Computed values

KF(100) deposited on ZnGa2S4(100) was studied in r²SCAN+rVV10, where its work of separation per unit area equals 0.159 J m-2, its smallest cross-interface atomic separation equals 3.29 Å and its dipole potential step across the interface equals -0.119 eV.
TiN(100) deposited on Cr(110), fit 3 was studied in r²SCAN+rVV10, where its work of separation per unit area equals 2.36 J m-2, its smallest cross-interface atomic separation equals 2.25 Å and its ΔΦ (film relative to the substrate) equals -1.96 eV.
Within r²SCAN+rVV10, F-43m InP(110) on I4/mcm SrS2(112) is found to have a work of separation per unit area of 1.02 J m-2, a smallest cross-interface atomic separation of 2.70 Å and a dipole potential step across the interface of 1.41 eV.
HfN(100) deposited on Mo2N(001) was studied in r²SCAN+rVV10, where its work of separation per unit area equals 2.56 J m-2, its smallest cross-interface atomic separation equals 2.27 Å and its ΔΦ (film relative to the substrate) equals -1.62 eV.
InSb(110) deposited on PbTe(110), fit 2 was studied in r²SCAN+rVV10, where its work of separation per unit area equals 0.797 J m-2, its smallest cross-interface atomic separation equals 2.91 Å and its dipole potential step across the interface equals 0.210 eV.
ZnF2(101) deposited on NiWO4(120), fit 2 was studied in r²SCAN+rVV10, where its work of separation per unit area equals 0.869 J m-2, its smallest cross-interface atomic separation equals 2.00 Å and its dipole potential step across the interface equals -0.854 eV.
PbO(100) deposited on MgB9N(0001) was studied in r²SCAN+rVV10, where its work of separation per unit area equals 0.251 J m-2, its smallest cross-interface atomic separation equals 2.01 Å and its dipole potential step across the interface equals -1.19 eV.
Within r²SCAN+rVV10, Pbam Ru5Si3(010) on R-3c InF3(10-14) (remark: this method failed a lab check: work of separation) is found to have a work of separation per unit area of 1.79 J m-2.